First-principles data

an O vacancy in a stack of monoclinic HfO2(010) sandwiched between TiN(001) electrodes (distance to the outermost electrode plane 4.4 Å, interface 2, in HfO2 (monoclinic), coordination 4 Hf, sheet density 9.4×10¹³ cm⁻²) was studied in DFT (r2SCAN) (remark: one site in one model; not checked against measurements), where its defect formation energy for electrons exchanged with the electrode Fermi level, with respect to O2 molecules equals 6.26 eV, its ΔE for O scavenging from this site into an inner N site of the electrode, displaced N towards or into the interface (negative if favourable) equals 6.35 eV, its energy change on transferring O from this site to a pre-existing N vacancy in the gate metal (negative if favorable) equals 1.69 eV and its relocation energy of oxygen from this site to the nearest interface (negative if favorable) equals 0.38 eV.
Within DFT (r2SCAN), O on N's site in a stack of amorphous Ta2O5 between TiN(001) electrodes with 5.2 more O per nm² (in the electrode's outer plane at interface 1, at a site bonded to 5 Ti, 8.6×10¹³ per cm²) (remark: one site in one model; not checked against measurements) is found to have a formation energy with E_F at the electrode Fermi level, relative to O2 and N2 molecules of -2.61 eV.
Within DFT (PBEsol), interstitial H in a stack of amorphous HfO2 between W(110) electrodes with 6.2 more O per nm² (3.8 Å inside the electrode from interface 1, 8.8×10¹³ per cm²) (remark: one site in one model; not checked against measurements) is found to have a defect formation energy for electrons exchanged with the electrode Fermi level, with respect to H2 molecules of 0.53 eV.
Cl_O in the Mo(110)/a-SiO2/Mo(110) stack with 1.8 excess O per nm² (in a-SiO2, 8.7 Å from the outermost atomic plane of the electrode at interface 1, coordinated by 2 Si, 8.9×10¹³ cm⁻²) was studied in DFT (r2SCAN) (remark: one site in one model; the defect moves or rebonds away from this site; includes a wider rearrangement of the stack; a lone defect's would differ; not checked against measurements), where its formation energy with E_F at the electrode Fermi level, relative to Cl2 and O2 molecules equals 5.05 eV.
interstitial O in a heterostructure of amorphous Al2O3 between TaN(001) electrodes (located in the electrode at a distance of 2.9 Å from interface #1, areal concentration 8.0×10¹³ cm⁻²) was studied in DFT (r2SCAN) (remark: one site in one model; the defect moves or rebonds away from this site; includes a wider rearrangement of the stack; not checked against measurements), where its defect formation energy for electrons exchanged with the electrode Fermi level, with respect to O2 molecules equals -2.44 eV.
Within LAK, interstitial O in a stack of amorphous Al2O3 between Pt(111) electrodes (1.5 Å from the electrode's outer plane at interface 2, 9.9×10¹³ per cm²) (remark: one site in one model; includes a wider rearrangement of the stack; run without spin; not checked against measurements) is found to have a defect formation energy for electrons exchanged with the electrode Fermi level, with respect to O2 molecules of -1.21 eV.
Within DFT (r2SCAN), oxygen vacancy in TiN(001)/monoclinic ZrO2(010)/TiN(001) capacitor stack with 5.5 nm⁻² of additional oxygen (site coordinated to 1 Ti and 2 Zr, 2.0 Å from the electrode's surface plane at interface 2, 9.2×10¹³ cm⁻²) (remark: one site in one model; the defect moves or rebonds away from this site; includes a wider rearrangement of the stack; not checked against measurements) is found to have a defect formation energy for electrons exchanged with the electrode Fermi level, with respect to O2 molecules of 2.78 eV, a ΔE for O scavenging from this site into an inner N site of the electrode, displaced N towards or into the interface (negative if favourable) of 1.92 eV, an energy change on transferring O from this site to a pre-existing N vacancy in the gate metal (negative if favorable) of -2.07 eV and a relocation energy of oxygen from this site to the nearest interface (negative if favorable) of 0.91 eV.
Within DFT (r2SCAN), interstitial O in a stack of amorphous HfO2 between Ru(0001) electrodes (7.5 Å from the electrode's outer plane at interface 1, in the amorphous HfO2, 10.5×10¹³ per cm²) (remark: one site in one model; includes another atom's leaving its site; includes a wider rearrangement of the stack; a lone defect's would differ; only one void was searched; not checked against measurements) is found to have a defect formation energy for electrons exchanged with the electrode Fermi level, with respect to O2 molecules of -3.65 eV.
Within LAK, Al occupying one Hf site in a monoclinic HfO2(010) stack with Mo(110) top and bottom electrodes and extra O at an areal density of 5.6 nm⁻² (distance to the outermost electrode plane 3.3 Å, interface 1, in HfO2 (monoclinic), coordination 7 O, sheet density 9.4×10¹³ cm⁻²) (remark: one site in one model; includes another atom's leaving its site; not checked against measurements) is found to have a ΔE_f at the electrode E_F, fcc Al and hcp Hf as chemical-potential references of 1.89 eV.
Within LAK, substitutional C on the N site in the TiN(111)/orthorhombic Hf0.5Zr0.5O2/TiN(111) stack with 5.6 extra O atoms per nm² (within the electrode, d = 1.1 Å from interface 1, site with 6 Ti bonds, 6.3×10¹³ cm^-2) (remark: one site in one model; not checked against measurements) is found to have a formation energy at the electrode Fermi level, referenced to graphite and molecular N2 of 1.46 eV.
interstitial hydrogen in a monoclinic HfO2(001) stack between TaN(001) electrodes (defect in the m-HfO2 layer, 8.6 Å away from the electrode's terminating plane at interface 1, at a density of 7.5 × 10¹³ cm⁻²) was studied in hybrid DFT (HSE06) (remark: one site in one model; only one void was searched; not checked against measurements), where its defect formation energy for electrons exchanged with the electrode Fermi level, with respect to H2 molecules equals 0.19 eV.
Within DFT (PBEsol), H on O's site in a stack of monoclinic HfO2(001) between TaC(001) electrodes (1.9 Å from the electrode's outer plane at interface 1, at a site bonded to 2 Hf + 1 Ta, 7.5×10¹³ per cm²) (remark: one site in one model; includes another atom's leaving its site; includes a wider rearrangement of the stack; not checked against measurements) is found to have a formation energy with E_F at the electrode Fermi level, relative to H2 and O2 molecules of 3.89 eV.
Within LAK, C_O in a stack of (010)-oriented m-HfO2 between (111)-oriented Pt electrodes (site coordinated to 2 Hf and 1 Pt, 1.3 Å from the electrode's surface plane at interface 1, 9.4×10¹³ cm⁻²) (remark: one site in one model; the defect moves or rebonds away from this site; run without spin; not checked against measurements) is found to have a formation energy at the electrode Fermi level, referenced to graphite and molecular O2 of 3.58 eV.
F on O's site in a stack of amorphous Al2O3 between W(110) electrodes with 6.2 more O per nm² (1.8 Å from the electrode's outer plane at interface 1, at a site bonded to 1 Al + 3 W, 8.8×10¹³ per cm²) was studied in LAK (remark: one site in one model; the defect moves or rebonds away from this site; not checked against measurements), where its formation energy with E_F at the electrode Fermi level, relative to F2 and O2 molecules equals 0.26 eV.
Within LAK, V_O in an W(110)/a-SiO2/W(110) stack with 1.8 extra O atoms per nm² (site coordinated to 1 Si and 2 W, 1.7 Å from the electrode's surface plane at interface 2, 8.8×10¹³ cm⁻²) (remark: one site in one model; includes a wider rearrangement of the stack; not checked against measurements) is found to have a defect formation energy for electrons exchanged with the electrode Fermi level, with respect to O2 molecules of 4.20 eV, an O scavenging energy, site to electrode interstitial (negative if favorable) of 4.91 eV and a relocation energy of oxygen from this site to the nearest interface (negative if favorable) of 0.14 eV.
Within DFT (r2SCAN), TiN(001)/a-SiO2/TiN(001) stack with 1.7 excess O nm⁻² and an interstitial N (2.0 angstrom from the electrode's outer atomic plane at interface no. 1, 8.6×10¹³ per square centimetre) (remark: one site in one model; not checked against measurements) is found to have a defect formation energy for electrons exchanged with the electrode Fermi level, with respect to N2 molecules of 0.15 eV.
an O vacancy in a stack of amorphous Al2O3 between TiN(001) electrodes with 5.2 more O per nm² (3.9 Å from the electrode's outer plane at interface 1, in the amorphous Al2O3, at a site bonded to 3 Al, 8.6×10¹³ per cm²) was studied in LAK (remark: one site in one model; not checked against measurements), where its defect formation energy for electrons exchanged with the electrode Fermi level, with respect to O2 molecules equals 4.56 eV, its O scavenging energy, site to electrode interstitial (negative if favorable) equals 6.27 eV, its energy change on transferring O from this site to a pre-existing N vacancy in the gate metal (negative if favorable) equals -0.18 eV and its relocation energy of oxygen from this site to the nearest interface (negative if favorable) equals 1.96 eV.
Si_Al in the Mo(110)/a-Al2O3/Mo(110) stack with 6.2 excess O per nm² (2.9 Å from the electrode's outermost atomic layer at interface 1, bonded to 5 O, 8.9×10¹³ cm⁻²) was studied in DFT (PBEsol) (remark: one site in one model; includes another atom's leaving its site; includes a wider rearrangement of the stack; not checked against measurements), where its formation energy at the electrode's Fermi level (against Si and fcc Al) equals 0.58 eV.
Si on Hf's site in a stack of amorphous HfO2 between Ti3AlC(001) electrodes (3.2 Å from the electrode's outer plane at interface 1, in the amorphous HfO2, at a site bonded to 1 Al + 5 O, 7.2×10¹³ per cm²) was studied in hybrid DFT (HSE06) (remark: one site in one model; run without spin; a hybrid's energy for a metal is a doubtful reference; not checked against measurements), where its defect formation energy at the Fermi level of the electrode, relative to Si and hcp Hf equals 3.46 eV.
Within hybrid DFT (HSE06), N_O in the Ru(0001)/a-Al2O3/Ru(0001) stack (site coordinated to 2 Al and 1 Ru, 1.4 Å from the electrode's surface plane at interface 1, 10.5×10¹³ cm⁻²) (remark: one site in one model; the defect moves or rebonds away from this site; run without spin; not checked against measurements) is found to have a formation energy with E_F at the electrode Fermi level, relative to N2 and O2 molecules of 2.31 eV.
N on O's site in a stack of orthorhombic Hf0.5Zr0.5O2 between W(001) electrodes (1.8 Å from the electrode's outer plane at interface 2, at a site bonded to 1 W + 2 Zr, 7.5×10¹³ per cm²) was studied in hybrid DFT (HSE06) (remark: one site in one model; not checked against measurements), where its formation energy with E_F at the electrode Fermi level, relative to N2 and O2 molecules equals 2.83 eV.
Within LAK, interstitial O in a stack of amorphous SiO2 between Ru(0001) electrodes with 1.1 more O per nm² (9.4 Å from the electrode's outer plane at interface 1, in the amorphous SiO2, 10.5×10¹³ per cm²) (remark: one site in one model; a lone defect's would differ; only one void was searched; not checked against measurements) is found to have a defect formation energy for electrons exchanged with the electrode Fermi level, with respect to O2 molecules of 0.75 eV.